| Compound | Method | Spin moment of Mn [μB] |
|---|---|---|
| MnSiO3 clinopyroxene | r2SCAN0 | 4.26 |
| chalcopyrite MnGeAs2 | AM05 | 3.60 |